Computed values

| crystal | case | theory | remark | length of the shortest platinum–platinum bond [Å] | largest bond length d(Pt–Pt) [Å] | surface–adsorbate Pt–O bond length [Å] |
|---|---|---|---|---|---|---|
| Pt(111) with one fcc-bound O atom per four top-layer Pt atoms (2×2 periodicity) | surface Pt atom (bonded to 9 Pt, and to O of the adsorbate; 1.2 Å below the adsorbate-free surface's top heavy atom) beside reacted acetic acid (split into C2H3O (on O and Pt) and OH (on Pt)), coverage = 0.94/nm2 | r2SCAN+rVV10 | other products may be lower | 2.76 | 2.83 | 2.07 |